* orthorhombic BaInAlTe4 [I222, orthorhombic]: DFT (r2SCAN) heat of formation -1.02 eV atom⁻¹
* CuAl3As2Se2 [P-4m2]: DFT (r2SCAN) heat of formation -0.68 eV atom⁻¹
* orthorhombic TiAlSi [Cmcm, orthorhombic]: DFT (r2SCAN) heat of formation -0.50 eV atom⁻¹
* monoclinic Ca8Zr3RuO16 [C2/m, monoclinic]: DFT (r2SCAN) heat of formation -3.22 eV atom⁻¹
* orthorhombic K2AgVS4 [Fddd, orthorhombic]: DFT (r2SCAN) heat of formation -1.12 eV atom⁻¹
* orthorhombic Na2BaSi4 [Ima2, orthorhombic]: DFT (r2SCAN) heat of formation -0.24 eV atom⁻¹
* monoclinic TiTa8W2 [C2/m, monoclinic]: DFT-PBEsol heat of formation -0.02 eV atom⁻¹
* Ca2LaSnN [P4/mmm]: r²SCAN+rVV10 heat of formation -1.19 eV atom⁻¹
* NdAlGe [I41md]: DFT (r2SCAN) heat of formation -0.78 eV atom⁻¹
* spinel Y2CdSe4: r²SCAN+rVV10 heat of formation -1.77 eV atom⁻¹
* tetragonal Ta8N10H [P4, tetragonal], without spin polarization: DFT (r2SCAN) heat of formation -1.14 eV atom⁻¹
* monoclinic Sr8Ca15ZnSb16 [Cm, monoclinic], without spin polarization: HSEsol heat of formation -1.14 eV atom⁻¹
* Mn16O31Se [Fmm2]: r²SCAN+U heat of formation -1.72 eV atom⁻¹
* monoclinic CuHg8Zn7O16 [C2/m, monoclinic]: r²SCANh heat of formation -0.90 eV atom⁻¹
* hexagonal V3S4 [P6_3/m, hexagonal], without spin polarization: r²SCAN+rVV10 heat of formation -1.18 eV atom⁻¹
* Mg5O(OH)8 [P-3m1]: r²SCAN+rVV10 heat of formation -2.00 eV atom⁻¹